Q: What does r²SCAN+U+rVV10 shifted to the HSE06 gap give for rhombohedral BiBr8Co2Cs (#148)?
A: The direct-transition absorption onset at α = 1 × 10⁴ cm⁻¹ is 3.48 eV, the computed blueshift of the absorption onset from the bandgap is 0.07 eV, the direct-transition absorption onset at α = 10 × 10⁴ cm⁻¹ is 3.74 eV, the optical absorption coefficient for vertical transitions at a wavelength of 589 nm is 0.00 per μm and the ideal solar cell efficiency for a 0.5 μm thick absorber with direct absorption only is 1.3 %.

Task: estimate the r2SCAN result for Sr2Pd7ZnP3 (I-4m2).
Answer: bulk modulus K 120 GPa

Q: What does r²SCAN+rVV10 give for AgSe4 (P21/c)?
A: The ⟨V_Bader⟩(Ag) is 19.9 Å³ and the ⟨V_Bader⟩(Se) is 25.9 Å³.

Q: What does r2SCAN give for orthorhombic PdSe3Y4 (#65)?
A: The Drude plasma frequency is 2.85 eV, the root-mean-square Fermi velocity is 3.98 ×10⁵ m/s, the λ × ρ0 is 25.4 ×10⁻¹⁶ Ω m², the minimum plasma frequency is 2.54 eV, the highest plasma frequency ωp in any direction is 3.28 eV and the ρλ product along the best axis is 19.6 ×10⁻¹⁶ Ω m².